First-principles data

Within B2GP-PLYP-D3(BJ)//ωB97X-D3(BJ), Cl⁻ production by DEA to gas-phase SiHFCl with SiHF as the neutral fragment (remark: not checked against measurements) is found to have a thermochemical onset at 0 K of -0.11 eV.
the gas-phase dissociative electron attachment e⁻ + SiOBr → SiO + Br⁻ was studied in r2SCAN-D4//ωB97X-D3(BJ) (remark: not checked against measurements), where its thermochemical onset at 0 K equals -1.70 eV.
Within r2SCAN-D4//ωB97X-D3(BJ), the gas-phase dissociative electron attachment e⁻ + SiCl2(AsH3) → SiCl(AsH3) + Cl⁻ (remark: not checked against measurements) is found to have a thermochemical onset at 0 K of 0.55 eV.
Within r2SCAN-D4//ωB97X-D3(BJ), electron-impact ion-pair formation from gas-phase GeF$_{3}$Cl giving GeF$_{3}$⁺ and Cl⁻ (remark: not checked against measurements) is found to have a thermochemical onset at 0 K of 10.55 eV.
the gas-phase dissociative electron attachment e⁻ + Ti(C5Me5)(OMe)3 → Ti(OMe)3⁻ + C5Me5 was studied in ωB97M-V//ωB97X-D3(BJ) (remark: not checked against measurements), where its thermochemical onset at 0 K equals 2.79 eV.
SiH$_{2}$(OH)⁻ formation by electron attachment to gas-phase SiH$_{3}$(OH) with loss of a neutral hydrogen atom was studied in ωB97M-V//ωB97X-D3(BJ) (remark: not checked against measurements), where its thermochemical onset at 0 K equals 2.71 eV.
Within B2GP-PLYP-D3(BJ)//ωB97X-D3(BJ), the gas-phase dissociative ionization e⁻ + NiF(dmamp) → NiF⁺ + dmamp + 2 e⁻ (dmamp: 1-dimethylamino-2-methyl-2-propoxo) (remark: not checked against measurements) is found to have a thermochemical onset at 0 K of 14.01 eV.
the gas-phase ion-pair formation e⁻ + SiH3(OPh) → SiH3⁺ + OPh⁻ + e⁻ was studied in CCSD(T)//ωB97X-D3(BJ) (remark: not checked against measurements), where its thermochemical onset at 0 K equals 9.81 eV.
the gas-phase dissociative electron attachment e⁻ + Hf(CH2Ph)Cl3 → Hf(CH2Ph)Cl2 + Cl⁻ was studied in PBE0-D3(BJ)//ωB97X-D3(BJ) (remark: not checked against measurements), where its thermochemical onset at 0 K equals 1.48 eV.
Within ωB97M-V//ωB97X-D3(BJ), the gas-phase dissociative electron attachment e⁻ + Ga(NHMe)3 → Ga(NHMe)2⁻ + NHMe (remark: not checked against measurements) is found to have a thermochemical onset at 0 K of 1.90 eV.
Within r2SCAN-D4//ωB97X-D3(BJ), the gas-phase ion-pair formation e⁻ + Ti(tBu)Cl3 → TiCl3⁻ + tBu⁺ + e⁻ (remark: not checked against measurements) is found to have a thermochemical onset at 0 K of 6.92 eV.
the gas-phase dissociative electron attachment e⁻ + TiF4(PH3) → TiF3(PH3)⁻ + F was studied in B2GP-PLYP-D3(BJ)//ωB97X-D3(BJ) (remark: not checked against measurements), where its thermochemical onset at 0 K equals 4.92 eV.
Within B2GP-PLYP-D3(BJ)//ωB97X-D3(BJ), the gas-phase dissociative ionization e⁻ + TiCl2(OEt) → TiCl(OEt)⁺ + Cl + 2 e⁻ (remark: not checked against measurements) is found to have a thermochemical onset at 0 K of 11.75 eV.
Within PBE0-D3(BJ)//ωB97X-D3(BJ), the gas-phase ion-pair formation e⁻ + HfCpF3 → HfF3⁺ + Cp⁻ + e⁻ (remark: not checked against measurements) is found to have a thermochemical onset at 0 K of 10.58 eV.
Within ωB97M-V//ωB97X-D3(BJ), the gas-phase reaction e + FeCl(CO)$_{2}$ → CO⁺ + FeCl(CO) + 2e (remark: not checked against measurements; a ground state's spin is unsure) is found to have a thermochemical onset at 0 K of 14.97 eV.
the gas-phase dissociative ionization e⁻ + SiH2(thf) → SiH2⁺ + THF + 2 e⁻ (thf: tetrahydrofuran) was studied in ωB97M-V//ωB97X-D3(BJ) (remark: not checked against measurements), where its thermochemical onset at 0 K equals 9.98 eV.
CF$_{2}$CBr⁻ formation by electron attachment to gas-phase C$_{2}$F$_{3}$Br with loss of a neutral fluorine atom (parent molecule: bromotrifluoroethylene) was studied in B2GP-PLYP-D3(BJ)//ωB97X-D3(BJ) (remark: not checked against measurements), where its thermochemical onset at 0 K equals 2.42 eV.
OH⁻ formation via Rh atom loss upon electron attachment to gas-phase Rh(OH) was studied in PBE0-D3(BJ)//ωB97X-D3(BJ) (remark: not checked against measurements; a ground state's spin is unsure; an atom's spin-orbit lowering may be too small), where its thermochemical onset at 0 K equals 1.34 eV.
Cl⁻ production by DEA to gas-phase WF$_{5}$Cl with WF$_{5}$ as the neutral fragment was studied in r2SCAN-D4//ωB97X-D3(BJ) (remark: not checked against measurements), where its thermochemical onset at 0 K equals 0.10 eV.
the gas-phase dissociative electron attachment e⁻ + Ru(tBu-dad) → Ru⁻ + tBu-dad (tBu-dad: 1,4-di-tert-butyl-1,4-diazabutadiene) was studied in PBE0-D3(BJ)//ωB97X-D3(BJ) (remark: not checked against measurements; a ground state's spin is unsure; an atom's spin-orbit lowering may be too small), where its thermochemical onset at 0 K equals 1.61 eV.
the gas-phase ion-pair formation e⁻ + NtBu → tBu⁻ + N⁺ + e⁻ (parent molecule: tert-butylnitrene) was studied in CCSD(T)//ωB97X-D3(BJ) (remark: not checked against measurements), where its thermochemical onset at 0 K equals 17.50 eV.
Within r2SCAN-D4//ωB97X-D3(BJ), the gas-phase EI fragmentation SO$_{2}$F$_{2}$ + e⁻ → [SO$_{2}$F]⁺ + F + 2e⁻ (remark: not checked against measurements) is found to have a thermochemical onset at 0 K of 15.07 eV.
the gas-phase dissociative electron attachment e⁻ + InH3(NHMe2) → InH2(NHMe2)⁻ (as loosely held pieces) + H was studied in ωB97M-V//ωB97X-D3(BJ) (remark: not checked against measurements), where its thermochemical onset at 0 K equals 2.28 eV.
Within B2GP-PLYP-D3(BJ)//ωB97X-D3(BJ), the fragmentation of an isolated WCl$_{5}$(SH) molecule into WCl$_{5}$⁻ and SH upon electron attachment (remark: not checked against measurements) is found to have a thermochemical onset at 0 K of -1.60 eV.